{"compound": "Ag1 Cu2 O6 Sc1 Y2", "space_group": "C2", "method": "LDA", "remark": "doubtful: it includes the strain energy of another functional's geometry", "mixing energy relative to Y₂ScCu₃O₆ and Y₂ScAg₃O₆ in the C2/m structure [meV/atom]": 12.92}